DFT results

crystal; space group; case; theory; remark; result
ordered ZnS0.75Te0.25; Cm; -; PBEsol; doubtful; hole conductivity effective mass (directional harmonic mean) 0.323 m_e
CdI2-type hafnium diselenide; -; (0001)-plane biaxial strain: -1.5%; PBE+D3(BJ); without LO-TO splitting; highest-frequency Γ mode without LO–TO splitting 228 cm^-1